According to r²SCAN-D4//ωB97X-D3(BJ), gaseous PtBr4 (name: platinum tetrabromide) (remark: the singlet is spin-contaminated, so the true gap is probably about twice this; a ground state's spin is unsure) has a triplet-to-singlet electronic energy change of 0.11 eV.

According to HISS, interstitial O in amorphous In-Ga oxide (In:Ga = 1:2) (at a site where it rests at charge 0 as a peroxide ion, with O bonded to Ga at 1.91 Å, Ga at 1.94 Å, and O bonded to Ga at 1.99 Å, Ga at 2.03 Å) (remark: a learned potential made the glass; not checked against measurements, and a related check on crystals missed; one site in one model) has a charge-state transition level (0/2−) under the CBM of 1.40 eV and a charge-state transition level (0/2−) referenced to the VBM of 2.55 eV.

According to transition-state theory on optB88-vdW//r²SCAN+rVV10, the reaction Mo(CO)5* + H2 → Mo(CO)5(H2) (which leaves the surface) on β-Si3N4(0001) with 6.0 OH and 6.0 NH per nm², carrying the product of Mo(CO)6 → Mo(CO)5* + CO (1.50 nm² cell, gas at 10 Pa) (remark: not checked against measurements; the saddle may be that of another motion; the slab has a lower form) has a common logarithm of the net per-site reaction rate in s⁻¹ at 150 °C, competition from other reactions ignored of -2.7, a common logarithm of the net per-site reaction rate in s⁻¹ at 250 °C, competition from other reactions ignored of -1.3, a common logarithm of the net per-site reaction rate in s⁻¹ at 350 °C, competition from other reactions ignored of -0.3 and a common logarithm of the net per-site reaction rate in s⁻¹ at 450 °C, competition from other reactions ignored of 0.4.

At the PBEsol ΔSCF on r²SCAN+rVV10 geometries level, a Pt atom (bonded to 5 C, and to O of the surface) of intact adsorbed Pt(MeCp)Me3 on Ru(0001)-p(2×2)-O (θ = 1/4, hcp sites) (adsorbate coverage of 0.99 per nm²) (remark: not checked against measurements; partly dissociated, with a bond stretched by over 18%; less sure for a transition metal in a compound) shows a core-level Pt 4f7/2 binding-energy shift (relative to Pt bonded to 8 C in gaseous Pt(MeCp)Me3, after adding the adsorbate-free surface's work function) of -0.63 eV.

According to DFT (r2SCAN), Sr3Au2 (R-3) (DFT-r2SCAN optimised crystal structure) has a ballistic conductance per unit area across the (0001) plane of 0.254 ×10¹⁵ S/m², a ballistic conductance per unit area across the (10-10) plane of 0.193 ×10¹⁵ S/m², a ballistic conductance per unit area across the (11-20) plane of 0.195 ×10¹⁵ S/m² and a ballistic conductance per unit area across the (10-11) plane of 0.204 ×10¹⁵ S/m².

According to scalar-relativistic r²SCAN, the krypton–rhenium neutral-atom pair in isolation (lowest-energy electronic state found) has a HOMO eigenvalue at an interatomic distance of 0.35 Å of -3.45 eV, a HOMO eigenvalue at an interatomic distance of 0.4 Å of -3.97 eV, a HOMO eigenvalue at an interatomic distance of 0.45 Å of -4.85 eV, a HOMO eigenvalue at an interatomic distance of 0.5 Å of -4.79 eV, a HOMO eigenvalue at an interatomic distance of 0.6 Å of -4.66 eV and a HOMO eigenvalue at an interatomic distance of 0.7 Å of -4.65 eV.

According to DFT (r2SCAN), a Zn atom (bonded to 4 O; 3.38 Å from the defect) at an O vacancy holding one H (charge +1; as H on metal; the missing O was bonded to 1 In, 1 Ga and 2 Zn; nearest metals Ga at 1.9 Å, Zn at 2.0 Å, In at 2.1 Å, Zn at 2.6 Å and Ga at 3.5 Å) in a-InGaZnO4 cooled at a rate of 270 × 10¹² K/s (remark: such values missed their lab check; a learned potential made the glass) has a ⁶⁷Zn NQCC (C_Q) of 37.3 MHz and a η_Q of 0.84.

At the hybrid DFT (HSE06) level, AlN (wurtzite), Lu content 16.7% of cation sites (cell and ions relaxed to zero stress, single Al40Lu8N48 SQS cell) (remark: not checked against measurements) shows an a of 3.213 Å and a c of 5.046 Å.

According to rev-vdW-DF2//r²SCAN+rVV10, the reaction RuO4 → RuO3* + O* at a full inhibitor layer of CF3COOH (bound by CF3COOH → C2O2F3* + ½ H2; 5.6 per nm²), less one molecule per cell, on bare TiN(100) slab (1.78 nm² of surface per supercell) (remark: not checked against measurements) has an energy of the transition state with respect to the separated reactants of -2.35 eV, an energy barrier with respect to the adsorbed state of 0.99 eV, a transition-state energy difference between the inhibited and uninhibited surfaces (inhibited − uninhibited, each at its best site) of 3.27 eV and an E(adsorbed products) − E(separated reactants) of -2.58 eV.

According to rev-vdW-DF2, a 5-layer stack of WSe2 in AbA CaC AbA BcB CbC stacking (sites lettered from the bottom, anions in capitals) (remark: not checked against measurements) has an average electrostatic potential at the atoms of layer 2 relative to those of layer 1 (layers numbered from the bottom) of 60.7 mV, an average electrostatic potential at the atoms of layer 3 relative to those of layer 2 (layers numbered from the bottom) of -51.9 mV, an average electrostatic potential at the atoms of layer 4 relative to those of layer 3 (layers numbered from the bottom) of -52.6 mV and an average electrostatic potential at the atoms of layer 5 relative to those of layer 4 (layers numbered from the bottom) of -10.8 mV.

At the ωB97X-D3(BJ) level, gaseous SbClBr2⁺ (doublet, cation of: dibromochloroantimony) shows a harmonic vibrational frequency of mode 1 of 6 (ascending order) of 93 1/cm, a harmonic vibrational frequency of mode 2 of 6 (ascending order) of 116 1/cm, a harmonic vibrational frequency of mode 3 of 6 (ascending order) of 154 1/cm, a harmonic vibrational frequency of mode 4 of 6 (ascending order) of 192 1/cm, a harmonic vibrational frequency of mode 5 of 6 (ascending order) of 275 1/cm and a harmonic vibrational frequency of mode 6 of 6 (ascending order) of 433 1/cm.

At the r²SCAN+rVV10 level, a C atom (bonded to H, N and C, and to Mo of the surface; one of 2 alike) of intact adsorbed 1,3-dimethylimidazol-2-ylidene on clean Mo(110) (adsorbate coverage of 0.89 per nm²) shows a C-H bond distance of 1.08 Å, a C-N bond distance of 1.45 Å, an interatomic distance between bonded C atoms of 1.46 Å, a bond length between adsorbate C and surface Mo of 2.37 Å and a height h above the top non-H atom of the adsorbate-free slab of 2.2 Å.

At the optB86b-vdW level, a bilayer of WSSe (S-W-Se from the bottom) on MoSSe (S-Mo-Se from the bottom) in AbA CbC stacking (atomic planes listed from the bottom, A/B/C for anions, layers strained to share one in-plane unit cell) (remark: not checked against measurements; sensitive to the choice of valence shells) shows a relative stacking energy (AbA BaB set to zero) of 19.69 meV per unit cell and a spacing of the atomic planes bounding the van der Waals gap of 3.214 Å.

At the B2GP-PLYP-D3(BJ)//ωB97X-D3(BJ) level, ion-pair production in the gas phase (e + CFCl → CCl⁺ + F⁻ + e) (remark: not checked against measurements) shows a thermodynamic energy threshold E_thr at 0 K of 10.37 eV.

At the PBE0-D3(BJ) level, the gas-phase reaction Al(iPr-amd)I2 → Al(CH3CH(CH3)NC(CH3)NCHCH3)I2 + CH3 (iPr-amd: N,N'-diisopropylacetamidinate) (remark: not checked against measurements) shows a reaction enthalpy at 298 K of 313.3 kJ mol⁻¹ and a reaction entropy change, ΔS_r, at 298 K and 1 bar of 191 J/(mol K).

According to HISS, N_O in amorphous In-Zn oxide (In:Zn = 1:2) (Fermi level at E_c, μ referenced to ½E[N2] and ½E[O2]) (remark: a learned potential made the glass; not checked against measurements, and a related check on crystals missed; a single hole may be bound too weakly) has a σ(E_f) over sites, q = 0 of 0.21 eV.

At the PBE0-D3(BJ)//ωB97X-D3(BJ) level, gaseous Si(NHtBu) (name: (tert-butylamido)silicon) (remark: not checked against measurements) shows an IE_v of 6.50 eV and an adiabatic ionization potential of 6.31 eV.

At the r²SCAN+rVV10 level, ZrCp(NMe2)3 adsorbed on bare RuAl(110) (coverage 1.00 per nm², intact) shows a shortest bond from adsorbate N to surface Al of 2.25 Å, a shortest bond from adsorbate N to surface Ru of 2.21 Å, a shortest bond from adsorbate H to surface Ru of 1.96 Å, a largest change in d(Zr–N) from the free to the adsorbed molecule of 0.156 Å, a largest change in d(Zr–C) from the free to the adsorbed molecule of 0.099 Å and a largest change in d(C–H) from the free to the adsorbed molecule of 0.037 Å.

At the r²SCAN+rVV10 level, polar orthorhombic (Pca21) ZrO2 with Ga on 6.25% of the cation sites and compensating vacancies on 1.56% of the O sites ((001) film at 0% biaxial strain, one quasi-random Zr30Ga2O63 cell) shows an effective CN of Ga of 4.9, a mean bond length around Ga of 1.959 Å, an effective CN of Zr of 6.6, a mean bond length around Zr of 2.139 Å, an effective CN of O of 3.3 and a mean bond length around O of 2.127 Å.

According to optB88-vdW//rev-vdW-DF2, the reaction of adsorbed cyclo[CCCH2CHCHCCH2CH] with adsorbed O to adsorbed cyclo[CCCH2CHCHCCHCH] and OH on Rh(111) (remark: the same calculation in rev-vdW-DF2 missed its lab check) has an E_a relative to separately adsorbed reactants of 1.22 eV.

According to HSE06 on r²SCAN+rVV10 geometries, (Al, Cl) co-doped anatase TiO2 (1 Al_Ti + 1 Cl_O in 8 f.u.) (minimum-energy configuration among those examined, symmetry P1, at zero applied stress) (remark: not checked against measurements) has a computed band gap E_g of 3.69 eV.

According to optB88-vdW//rev-vdW-DF2, the reaction AlCl2I* → AlCl2* + I* on Al-terminated γ-TiAl(110) (remark: the same calculation in rev-vdW-DF2 missed its lab check; the saddle is mainly another motion than the bond's breaking) has an intrinsic activation energy of the surface step, from the adsorbed reactant of 0.10 eV and an E_TS relative to the gas-phase reactant of -2.00 eV.

According to PBEsol ΔSCF on r²SCAN+rVV10 geometries, a Cl atom (bonded to Zr, and to Al of the surface; Cl-Zr 2.58 Å, Cl-surface Al 2.29 Å) of intact adsorbed ZrCl4 on bare α-Al2O3(0001) (coverage 0.73 per nm²) (remark: not checked against measurements) has an E_B(Cl 2p3/2) − E_B(Cl 2p3/2, Cl bonded to Zr in ZrCl4 gas) of -0.94 eV.

According to HSE06 on r²SCAN geometries, an O atom (bonded to 2 In and 1 Ga at 1.81 to 2.28 Å) in amorphous indium gallium zinc oxide with an atomic ratio of In:Ga:Zn = 4:1:1 (quenched structure 2, no defects) (remark: such values missed their lab check; a learned potential made the glass) has a ¹⁷O NMR quadrupolar coupling parameter C_Q of 4.90 MHz.